First-principles data

otherwise H-covered Si(001)-2×1, reaction Si3H8(g) → SiH(SiH3)2* + H* (dissociative adsorption) at neighbouring atoms of two dimers in one row (bare Si and bare Si), 2.36 nm² cell by transition-state theory on RPBE//r2SCAN+rVV10 (remark: r2SCAN+rVV10 missed its lab check on barriers; the saddle may be that of another motion) → log10 of the gas-surface reaction rate in s⁻¹ per free site at a reactant gas pressure of 1 Torr and 400 °C -1.0, log10 of the gas-surface reaction rate in s⁻¹ per free site at a reactant gas pressure of 1 Torr and 600 °C -0.5, log10 of the gas-surface reaction rate in s⁻¹ per free site at a reactant gas pressure of 1 Torr and 800 °C -0.2, log10 of the gas-surface reaction rate in s⁻¹ per free site at a reactant gas pressure of 1 Torr and 1000 °C 0.0
gas-phase reaction ReO3(OH) → ReO3 + OH by CCSD(T)//PBE0-D3(BJ) (remark: not checked against measurements) → bond dissociation energy at 298 K (as an enthalpy) 436.6 kJ/mol